DFT results

Calculations on a Sc atom occupying a Sn lattice site (Sc_Sn) in inverse spinel SnZn₂O₄ [#91] with DD-RSH-CAM yield a nearest-neighbour Sc–O distance, charge state +1 of 2.02 Å, an off-centre displacement of the Sc atom at charge +1 of 0.24 Å, a nearest-neighbour Sc–O distance, charge state -1 of 2.03 Å and an off-centre displacement of the Sc atom at charge -1 of 0.05 Å.